Simulation summary

[MACE-MPA-0 (machine-learned potential)] palladium, tungsten on a lattice site (W_Pd), 1 in every 27 substituted: substitution energy E_sub = -1.11 eV